[r2SCAN] Zn3La3Ge2SbO14 [P321]: principal EFG component Vzz at the Sb site = -1.53 ×10²¹ V/m², EFG asymmetry parameter η at the Sb site = 0.00, magnitude of CQ(Sb) = 20.1 MHz, maximum antimony nuclear quadrupole resonance (NQR) frequency = 6.03 MHz
[r2SCAN] In2Ir4LaGe4 [I-42m]: elastic constant C11 = 271 GPa, elastic constant C12 = 72.5 GPa, elastic constant C13 = 107 GPa, elastic constant C33 = 271 GPa, elastic constant C44 = 86.8 GPa, elastic constant C66 = 19.0 GPa